{"formula": "Pb5CdTe6", "sg": "#12", "case": "-2% [100] uniaxial strain", "xc": "PET-MAD-S 1.6 (machine-learned potential)", "mean atomic volume [Å³/atom]": 34}